- fluorine-passivated α-Al₂O₃(0001) with 15.3 fluorine atoms per nm², ligand transfer F* + SiCl4 → Cl* + SiFCl3, which hands Cl to a top Al atom (originally bonded to 3 O and 3 F), in-plane supercell area: 1.37 nm2: r2SCAN+rVV10 Bader charge of the reacting Al atom at the transition state 2.62 e, Bader charge of the reacting F atom at the transition state -0.90 e, Bader charge of the reacting Si atom at the transition state 3.02 e, Bader charge of the reacting Cl atom at the transition state -0.74 e